Simulation summary

| compound | space group | case | theory | specific surface energy [J/m^2] |
|---|---|---|---|---|
| NiCu | Pm-3m | (110) surface, 4.0 Å film | DFT (PBE) | 1.66 |
| Pt2Mo-type Ni₂V | Immm, No. 71 | (001) face, 15.0 Å thick layer | MEAM (force field) | 2.44 |
| trigonal Al₂InCaAs | P3m1, No. 156 | (11-20) face, 6.6 Å thick layer | PET-OMat-S (machine-learned potential) | 0.38 |
| rhombohedral ZnCdSeTe | R3m, No. 160 | (11-20) face, 6.4 Å thick layer | PET-OMat-S (machine-learned potential) | 0.26 |